| Crystal | Space group | Case | Functional | Remark | Initial-state C 1s core-level binding-energy shift relative to the perfect crystal, averaged over 3 atoms 1.8 Å from the defect center [eV] | Initial-state C 1s core-level binding-energy shift relative to the perfect crystal, averaged over 3 atoms 2.4 Å from the defect center [eV] | Initial-state C 1s core-level binding-energy shift relative to the perfect crystal, averaged over 3 atoms 2.8 Å from the defect center [eV] | Initial-state C 1s core-level binding-energy shift relative to the perfect crystal, averaged over 3 atoms 2.9 Å from the defect center [eV] | Initial-state C 1s core-level binding-energy shift relative to the perfect crystal, averaged over 3 atoms 3.3 Å from the defect center [eV] | Initial-state C 1s core-level binding-energy shift relative to the perfect crystal, averaged over 3 atoms 3.5 Å from the defect center [eV] |
|---|---|---|---|---|---|---|---|---|---|---|
| carbon (C) | Fd-3m, cubic | pair made of a substitutional B impurity and a substitutional Mg impurity, charge state -1 | r2SCAN | such values missed their lab check; one k-point can split like atoms by about 0.3 eV | -0.95 | -3.94 | -1.02 | 0.09 | -0.15 | -1.10 |